Calculated properties

According to DFT-r2SCAN, Al4InY [P-3m1, #164] has a D_calc of 4.356 g cm⁻³, a mean nearest-neighbour distance of 2.858 Å, an a-axis length of 5.649 Å, a c of 8.597 Å and an average distance from the In site to its 16 nearest neighbors of 3.266 Å.
At the DFT-r2SCAN level, Al5CoY [P4/mmm, #123] shows a D_calc of 3.933 g cm⁻³, a mean nearest-neighbour distance of 2.595 Å, an a-axis length of 4.180 Å, a c of 6.834 Å and an average distance from the Y site to its 12 nearest neighbors of 2.978 Å.
At the DFT-r2SCAN level, In3Al5P6Bi2 [R3m] shows a D_calc of 4.505 g cm⁻³, a mean nearest-neighbour distance of 2.482 Å, an a-axis length of 4.105 Å, a c of 82.09 Å and an average distance from the Bi site to its 4 nearest neighbors of 2.715 Å.
According to rVV10, Pt2Se4TaTe2 [C2/m, #12] has a D_calc of 8.357 g cm⁻³, a mean nearest-neighbour distance of 2.650 Å, an a-axis length of 6.699 Å, a unit cell dimension b of 11.37 Å, a c of 5.987 Å and a lattice angle β of the conventional cell of 95.25 °.
At the DFT-r2SCAN level, PdRh2 [P-3m1, #164] shows a D_calc of 12.25 g cm⁻³, a mean nearest-neighbour distance of 2.667 Å, an a-axis length of 2.711 Å, a c of 6.650 Å and an average distance from the Pd site to its 12 nearest neighbors of 2.730 Å.
According to DFT-r2SCAN, ordered Hg0.5Cd0.5S0.5Se0.5 [Pmm2, #25] has a D_calc of 6.400 g cm⁻³, a mean nearest-neighbour distance of 2.588 Å, an a-axis length of 4.274 Å, a unit cell dimension b of 4.277 Å, a c of 6.019 Å and an average distance from the Hg site to its 4 nearest neighbors of 2.626 Å.
At the DFT-r2SCAN level, In2NaSbTe2 [I-4m2, #119] shows a D_calc of 4.644 g cm⁻³, a mean nearest-neighbour distance of 2.867 Å, an a-axis length of 4.599 Å, a c of 21.29 Å and an average distance from the Na site to its 4 nearest neighbors of 3.065 Å.
According to DFT-r2SCAN, Al3BN2P2 [Cm, #8] has a D_calc of 2.877 g cm⁻³, a mean nearest-neighbour distance of 1.864 Å, an a-axis length of 12.25 Å, a unit cell dimension b of 3.324 Å, a c of 5.789 Å and a lattice angle β of the conventional cell of 117.1 °.
According to DFT-r2SCAN, Ba2CaMg6Sb6 [P-31m, #162] has a D_calc of 4.209 g cm⁻³, a mean nearest-neighbour distance of 2.982 Å, an a-axis length of 8.231 Å, a c of 8.011 Å, a mean nearest-neighbour (NN) distance of calcium for a coordination number of 6 of 3.416 Å and a mean nearest-neighbour (NN) distance of barium for a coordination number of 6 of 3.479 Å.
At the DFT-r2SCAN level, HfHg3Ti2 [P4/mmm, #123] shows a D_calc of 12.61 g cm⁻³, a mean nearest-neighbour distance of 2.904 Å, an a-axis length of 3.355 Å, a c of 10.25 Å and an average distance from the Hg site to its 14 nearest neighbors of 3.118 Å.
At the DFT-r2SCAN level, MoSi2Ta3 [Cmmm, #65] shows a D_calc of 12.16 g cm⁻³, a mean nearest-neighbour distance of 2.682 Å, an a-axis length of 4.334 Å, a unit cell dimension b of 12.26 Å, a c of 3.572 Å and an average distance from the Ta site to its 12 nearest neighbors of 2.837 Å.
According to DFT-PBEsol, CaCdGaSr [F-43m, #216] has a D_calc of 4.686 g cm⁻³, a mean nearest-neighbour distance of 3.291 Å, an a-axis length of 7.601 Å and an average distance from the Cd site to its 8 nearest neighbors of 3.291 Å.
At the DFT-r2SCAN level, BaRuP [P4/nmm] shows a D_calc of 5.433 g cm⁻³, a mean nearest-neighbour distance of 2.665 Å, an a-axis length of 4.056 Å, a c of 10.01 Å and an average distance from the Ba site to its 8 nearest neighbors of 3.412 Å.
At the DFT-r2SCAN level, HfN2Zn [I4_1/amd, #141] shows a D_calc of 10.00 g cm⁻³, a mean nearest-neighbour distance of 2.179 Å, an a-axis length of 4.342 Å, a c of 9.576 Å and a minimum distance from Zn to any other atom of 2.179 Å.
At the DFT-r2SCAN level, OPt4S3 [I-42m, #121] shows a D_calc of 10.86 g cm⁻³, a mean nearest-neighbour distance of 2.228 Å, an a-axis length of 4.786 Å, a c of 11.92 Å, a mean nearest-neighbour (NN) distance of sulfur for a coordination number of 4 of 2.273 Å and a mean nearest-neighbour (NN) distance of oxygen for a coordination number of 4 of 2.204 Å.
According to DFT-r2SCAN, BaGa2Ni2 [I4/mmm, #139] has a D_calc of 6.737 g cm⁻³, a mean nearest-neighbour distance of 2.614 Å, an a-axis length of 4.175 Å, a c of 11.14 Å and an average distance from the Ni site to its 5 nearest neighbors of 2.561 Å.
According to DFT-r2SCAN, RbLiCdF6 [P312] has a D_calc of 3.486 g cm⁻³, a mean nearest-neighbour distance of 2.093 Å, an a-axis length of 5.337 Å and a c of 6.158 Å.
At the DFT-r2SCAN level, BaCuMg [P4/nmm, #129] shows a D_calc of 4.106 g cm⁻³, a mean nearest-neighbour distance of 2.955 Å, an a-axis length of 4.368 Å, a c of 9.548 Å and an average distance from the Cu site to its 4 nearest neighbors of 2.737 Å.
At the DFT-r2SCAN level, InIr2Ta [I4/mmm, #139] shows a D_calc of 17.43 g cm⁻³, a mean nearest-neighbour distance of 2.802 Å, an a-axis length of 4.146 Å, a c of 7.541 Å and an average distance from the Ta site to its 12 nearest neighbors of 2.845 Å.
At the DFT-r2SCAN level, RhCu2Al3 [Cmmm] shows a D_calc of 6.606 g cm⁻³, a mean nearest-neighbour distance of 2.564 Å, an a-axis length of 4.134 Å, a unit cell dimension b of 12.44 Å, a c of 3.041 Å and an average distance from the Rh site to its 12 nearest neighbors of 2.690 Å.
According to HSE06+D3, AsH2O6PZr [P3m1, #156] has a D_calc of 3.330 g cm⁻³, a mean nearest-neighbour distance of 1.578 Å, an a-axis length of 5.559 Å, a mean nearest-neighbour (NN) distance of phosphorus for a coordination number of 4 of 1.487 Å and a mean nearest-neighbour (NN) distance of arsenic for a coordination number of 4 of 1.623 Å.
According to HSE06+D3, ordered BiSBr0.5I0.25Cl0.25 [Fmm2, #42] has a D_calc of 5.461 g cm⁻³, a mean nearest-neighbour distance of 2.824 Å, an a-axis length of 8.251 Å, a unit cell dimension b of 11.04 Å, a c of 17.18 Å and a mean nearest-neighbour (NN) distance of iodine for a coordination number of 2 of 3.070 Å.
At the DFT-r2SCAN level, AlCuSe3Zn [Cm, #8] shows a D_calc of 4.937 g cm⁻³, a mean nearest-neighbour distance of 2.394 Å, an a-axis length of 13.12 Å, a unit cell dimension b of 3.963 Å, a c of 5.622 Å and a lattice angle β of the conventional cell of 115.3 °.
According to DFT-PBEsol, NNd3Si [Pm-3m, #221] has a D_calc of 7.309 g cm⁻³, a mean nearest-neighbour distance of 2.577 Å, an a-axis length of 4.760 Å and an average distance from the Si site to its 12 nearest neighbors of 3.366 Å.